DFT results

* potassium thallium bromide (KTl2Br3) (No. 71): vdW-DF3-opt1 cell volume per atom 35 A^3/atom
* Ge1 Hf1 O8 Sn2 (No. 35): DFT (r2SCAN) ΔH_f -2.3 eV/atom